amorphous SiO2 with 4.1 F per nm², etch step (*O)SiF3 + CF3(g) → *O• + SiF3(CF3)(g) (CF3• breaking the last Si-O back bond, from the Si side; once the site has reacted with 2 HF), at a site where one Si atom starts bonded to F at 1.56, F at 1.57, F at 1.57, O at 1.60 Å, 1.45 nm² cell by HSE06-D3(BJ)//r²SCAN+rVV10 with a ωB97M-V cluster correction (remark: r2SCAN+rVV10 missed its lab check on barriers; a lower path may exist; one patch of a glass that a learned potential made; one site of one small amorphous model; semilocal DFT tends to lower or remove radicals' barriers; the surface is metastable, as it has a lower form) -> activation energy from the adsorbed state 3.42 eV, TS energy relative to separated reactants 3.28 eV